Task: estimate the r2SCAN+rVV10 result for a surface Ru atom (bonded to 9 Ru, and to O of the adsorbate; 1.2 Å below the adsorbate-free surface's top heavy atom) beside intact adsorbed EtOH on Ru(0001) with one hcp-bound O atom per four top-layer Ru atoms (2×2 periodicity) (coverage = 0.99/nm2).
Answer: shortest Ru–Ru bond length 2.57 Å, upper end of the Ru–Ru bond-length range 2.72 Å and surface–adsorbate Ru–O bond length 2.21 Å